Simulation summary

According to LDA, CuNCO [P2_1/m] has an effective mass of electrons of 1.42 m_0.

At the HSE06+D3 level, Zr2HfS5Te [P1] (+1% biaxial strain in the (001) plane) (remark: doubtful) shows an effective mass of electrons of 0.65 m_0.